DFT results

Compound  System  Theory  Remark  Thermodynamic threshold (T = 0 K) [eV]
gas-phase dissociative electron attachment e⁻ + SnCl2(PMe3) → SnCl(PMe3) + Cl⁻  -  PBE0-D3(BJ)//ωB97X-D3(BJ)  not checked against measurements  0.46
the gas-phase dissociative ionization e⁻ + pyridazine → C4H3N2⁺ (SMILES [c]1ccnnc1) + H + 2 e⁻  -  CCSD(T)//ωB97X-D3(BJ)  -  13.18
gas-phase reaction e + SiHCl2 → SiCl2 + H⁺ + 2e  -  B2GP-PLYP-D3(BJ)//ωB97X-D3(BJ)  not checked against measurements  15.57
gas-phase DEA reaction GeH2(CF3) + e⁻ → GeH(CF3) + H⁻  -  PBE0-D3(BJ)//ωB97X-D3(BJ)  not checked against measurements  1.74
GaCl⁻ + I dissociation channel of electron attachment to an isolated GaClI molecule  -  r2SCAN-D4//ωB97X-D3(BJ)  not checked against measurements  0.80
gas-phase ion-pair formation e⁻ + MeCpH → MeCp⁺ + H⁻ + e⁻  parent molecule: 1-methylcyclopentadiene  r2SCAN-D4//ωB97X-D3(BJ)  not checked against measurements; a ground state's spin is unsure  10.36
gas-phase ion-pair formation e⁻ + TeMe(SH) → TeMe⁺ + SH⁻ + e⁻  -  ωB97M-V//ωB97X-D3(BJ)  not checked against measurements  8.27
gas-phase dissociative electron attachment e⁻ + Sn(allyl)Cl3 → Sn(allyl)Cl2⁻ + Cl  -  r2SCAN-D4//ωB97X-D3(BJ)  not checked against measurements  0.42
gas-phase electron-impact dissociative ionization e + RuOI2 → RuOI⁺ + I + 2e  -  PBE0-D3(BJ)//ωB97X-D3(BJ)  not checked against measurements; a ground state's spin is unsure  11.37
the gas-phase dissociative electron attachment e⁻ + InCl(OH2) → In(OH2) + Cl⁻  -  r2SCAN-D4//ωB97X-D3(BJ)  not checked against measurements  1.09
gas-phase DEA reaction HfOF + e⁻ → HfF + O⁻  -  r2SCAN-D4//ωB97X-D3(BJ)  not checked against measurements  6.17
gas-phase dissociative ionization e⁻ + CF3C≡CF → CF3CC⁺ (rearranged) + F + 2 e⁻  parent molecule: tetrafluoropropyne  B2GP-PLYP-D3(BJ)//ωB97X-D3(BJ)  this method's mean absolute error is over its lab check's limit  15.77
gas-phase dissociative ionization e⁻ + InH3(NCMe) → InH2(NCMe)⁺ + H + 2 e⁻  NCMe: acetonitrile  r2SCAN-D4//ωB97X-D3(BJ)  not checked against measurements  8.44
gas-phase DEA channel SnCl4(thf) + e⁻ → Cl⁻ + SnCl3(thf)  thf: tetrahydrofuran  r2SCAN-D4//ωB97X-D3(BJ)  not checked against measurements  -0.21
gas-phase dissociative ionization e⁻ + Mo(NtBu)F2 → Mo(NtBu)F + F⁺ + 2 e⁻  -  ωB97M-V//ωB97X-D3(BJ)  not checked against measurements  22.80
gas-phase dissociative electron attachment e⁻ + BCl2(NEt2) → BCl2 + NEt2⁻  -  PBE0-D3(BJ)//ωB97X-D3(BJ)  not checked against measurements  4.59
O2⁻ formation through loss of neutral SiH3 in DEA to gaseous SiH3OO  parent molecule: silylperoxyl radical  B2GP-PLYP-D3(BJ)//ωB97X-D3(BJ)  not checked against measurements  1.64
the gas-phase dissociative ionization e⁻ + POBr → PBr + O⁺ + 2 e⁻  -  CCSD(T)//ωB97X-D3(BJ)  not checked against measurements  19.90
gas-phase DEA reaction BH2 + e⁻ → BH + H⁻  -  CCSD(T)//ωB97X-D3(BJ)  not checked against measurements  2.67
gas-phase DI process e⁻ + HfCl3(NH2) → 2e⁻ + HfCl3⁺ + NH2  -  PBE0-D3(BJ)//ωB97X-D3(BJ)  not checked against measurements  12.30
gas-phase dissociative electron attachment e⁻ + ZnMe(OCH2CF3) → ZnMe + OCH2CF3⁻  -  PBE0-D3(BJ)//ωB97X-D3(BJ)  not checked against measurements  1.45
the gas-phase dissociative ionization e⁻ + Ir(CO)(CNMe) → Ir(CNMe)⁺ + CO + 2 e⁻  CNMe: methyl isocyanide  PBE0-D3(BJ)//ωB97X-D3(BJ)  not checked against measurements  9.75
the gas-phase dissociative ionization e⁻ + SiMeF3 → SiF3 + CH3⁺ + 2 e⁻  -  ωB97M-V//ωB97X-D3(BJ)  not checked against measurements  14.17
gas-phase dissociative ionization e⁻ + Hmmp → CH3OCH2C(CH3)OH⁺ + CH3 + 2 e⁻  parent molecule: 1-methoxy-2-methyl-2-propanol  B2GP-PLYP-D3(BJ)//ωB97X-D3(BJ)  this method's mean absolute error is over its lab check's limit  9.43